formula & symmetry & case & functional & remark & result \\
\hline
Nd$_{3}$Dy & P6$_{3}$/mmc & (0001) facet & RPBE & - & ΔE_H (RPBE) -0.76 eV \\
MgAg$_{2}$Cd & Fm-3m & (110) facet & RPBE & relaxed again to a volume 8% larger than its try's & ΔE_H (RPBE) 0.233 eV; DFT-RPBE CO adsorption energy -0.19 eV; E$_{ads}$(H) − E$_{ads}$(CO) (RPBE) 0.43 eV \\
Zr$_{5}$Ge$_{3}$ & P6$_{3}$/mcm & (0001) facet & RPBE & - & ΔE_H (RPBE) -1.36 eV \\
Zr$_{2}$Fe$_{3}$Si & P6$_{3}$/mmc & (0001) facet & RPBE & - & ΔE_H (RPBE) -0.68 eV; ΔE_S (RPBE) -3.06 eV; hydrogen adsorption energy minus sulfur adsorption energy calculated with the RPBE functional 2.38 eV \\
Cu$_{2}$HgSnSe$_{3}$S & Cm & (010) facet & RPBE & - & ΔE_H (RPBE) 0.38 eV \\
Cu$_{15}$Si$_{4}$ & I-43d & (111) facet & RPBE & - & ΔE_H (RPBE) -0.322 eV \\
potarite (PdHg) & - & (101) facet & RPBE & - & ΔE_H (RPBE) 0.06 eV \\
ZrCuGe & Pnma & (210) facet & RPBE & - & ΔE_H (RPBE) -0.43 eV; ΔE_S (RPBE) -2.08 eV; hydrogen adsorption energy minus sulfur adsorption energy calculated with the RPBE functional 1.66 eV \\